Simulation summary

We ran r2SCAN+rVV10 on the reaction 1/2 Cl2(g) → Cl(surface) on initially unpassivated 4H-SiC(11-20) with 18.6 nm⁻² adsorbed Cl (1.07 nm² cell) (remark: this method missed its lab check on metals; a rebuilt layer, which a real surface needn't reach) and found that its mean energy change of the reaction on going from zero to this coverage is -1.58 eV and its ΔEr averaged over the coverage interval starting at 14.9 nm⁻² and ending at this coverage is -0.18 eV. When substitutional Au on the Zn site in wurtzite ZnO (net spin 1 μB at charge +2 and 0 μB at charge +1) is calculated with HSE06, the ΔQ (+2/+1) is 2.27 amu^½ Å and the largest shift in atomic position between the relaxed +2 and +1 charge states is 0.12 Å. When interstitial Au in corundum-type Ga2O3 is calculated with r2SCAN (remark: the spin is unsure; a lower state may be missing), the unpaired electron count at charge +1 is 0.0 and the unpaired electron count at charge -1 is 0.0. When a freestanding NW (wire axis ∥ [110], D = 0.79 nm) of tetragonal HfAl3 (#139) (D022 structure, 16 atoms per repeat, as Al12Hf4) is calculated with r2SCAN, the N_broken/N_bulk for bonds no longer than 3.33 Å in the ideal cut is 33 % and the proportion of under-coordinated atoms in the unrelaxed, as-cut geometry is 88 %. When substitutional Te on the As site in zinc-blende GaAs (#216) (charge +1, atom: As with 4 Ga at 2.43 to 2.46 Å, 4.1 Å from the defect) is calculated with HSE06 ΔSCF on r2SCAN geometries (remark: such values missed their lab check; one k-point can split like atoms by about 0.3 eV), the As 3d core-level shift relative to the perfect crystal is 0.28 eV. When an O atom (neighbours In at 2.00 Å (which has 4 O), In at 2.12 Å (6 O), In at 2.16 Å (6 O); 2.0 Å from the defect) at an O vacancy (charge +2; the missing O was bonded to 3 In and 1 Zn; nearest metals In at 2.0 Å, Zn at 2.4 Å, In at 2.5 Å, In at 2.6 Å and Zn at 3.2 Å) in amorphous In-Zn-O with In:Zn = 2:1 is calculated with HSE06 on r2SCAN geometries (remark: such values missed their lab check; a learned potential made the glass), the nuclear quadrupole coupling constant C_Q of ¹⁷O is 5.72 MHz and the EFG asymmetry parameter η is 0.85. We ran CCSD(T)//ωB97X-D3(BJ) on gaseous P(SMe)3 (name: tris(methanethiolato)phosphine) (remark: not checked against measurements) and found that its vertical IP is 8.39 eV, its adiabatic ionization energy is 7.84 eV, its adiabatic electron affinity (AEA) is 0.16 eV and its vertical electron detachment energy of the anion is 1.54 eV. We ran rev-vdW-DF2 on Ti(CH2) on the Si/Ti-terminated (0001) surface of Ti5Si3 (remark: the program warned about an electronic state) and found that its minimum Ti-Ti bond length between adsorbate and surface is 2.52 Å, its closest Ti(ads)–Si(surf) contact is 2.53 Å, its closest C(ads)–Si(surf) contact is 1.95 Å, its closest C(ads)–Ti(surf) contact is 2.22 Å, its closest H(ads)–Ti(surf) contact is 1.99 Å and its Ti–C bond length in the adsorbate is 2.26 Å. When a regular Si atom (as a self-trapping site) near the interface of amorphous HfO2 on amorphous SiO2 (2.9 Å into the amorphous SiO2 from interface 1, at a site bonded to 4 O) is calculated with HISS (remark: one site in one model; one charge is only metastable; a nearby site is lower; not converged with the cell's size; the same calculation in HSE06 missed its lab check), the 0/-2 trap level above the valence band edge of amorphous HfO2 is 6.78 eV and the -1/-2 trap level above the valence band edge of amorphous HfO2 is 6.53 eV. We ran r2SCAN+rVV10//rev-vdW-DF2 on the reaction Co(acac)2* → Co(CH3C(O)CHC(CH2)O)(acac)* + H* on Si-terminated CoSi2(111) precovered with 4.7 I per nm² (1.49 nm² cell, acac: acetylacetonate) (remark: the same calculation in rev-vdW-DF2 missed its lab check on clean surfaces' barriers; the layer rearranges into a higher form than its reference, and a lower one may exist; may be bound too weakly, as this method favours another spin) and found that its barrier height from the adsorbed reactant to the transition state is 0.81 eV and its transition-state energy referenced to the vapor-phase reactant is -0.01 eV. We ran DD-r2SCAN on substitutional Pt on the Ge site in tetragonal GeO2 (net spin 1 μB at charge +1 and 0 μB at charge 0) (remark: such barriers missed their lab check, and real ones can be far lower) and found that its Eb (Marcus), hole capture, q = 0 is 0.01 eV. When an O atom (bonded to 1 In, 2 Ga and 1 Zn; 3.90 Å from the defect) at interstitial H (charge -1; as H on metal; nearest metals Zn at 1.7 Å, Zn at 2.0 Å, In at 2.4 Å, In at 2.8 Å and Ga at 3.6 Å) in amorphous InGaZnO_x (In/Ga/Zn molar ratio 2/3/1) is calculated with HSE06 on r2SCAN geometries (remark: such values missed their lab check; a learned potential made the glass; usually not the lowest form at this charge; includes a lasting rearrangement of the glass), the nuclear quadrupole coupling constant C_Q of ¹⁷O is 1.50 MHz.